| Formula | Symmetry | System | Method | Remark | Result |
|---|---|---|---|---|---|
| pyrite platinum diphosphide | - | - | GW (G₀W₀@r2SCAN) | - | calculated energy band gap 1.5 eV |
| Ba6RhS | R-3 | - | DFT-r2SCAN | - | zz component of the Ba electric-field-gradient tensor in its principal axis system -12.2 ×10²¹ V/m²; EFG asymmetry (Ba) 0.19; Ba quadrupolar coupling constant CQ (absolute value) 69.7 MHz; highest ν_NQR(Ba) 35.1 MHz; zz component of the Rh electric-field-gradient tensor in its principal axis system -0.68 ×10²¹ V/m²; EFG asymmetry (Rh) 0.00 |
| Ba3Sc(CO3)F7 | Cmcm | sulfur substitutional on fluorine, site 16h at 0.12 0.24 0.5, in the growth that favours it most | r2SCAN with HSE06 band edges | further charges may be stable | defect formation energy at the valence band maximum (q = +2) -0.79 eV |
| Y6Au2Se3S | C2/m | - | DFT-r2SCAN | - | zz component of the Au electric-field-gradient tensor in its principal axis system -25.8 ×10²¹ V/m²; EFG asymmetry (Au) 0.66; Au quadrupolar coupling constant CQ (absolute value) 342 MHz; highest ν_NQR(Au) 183 MHz |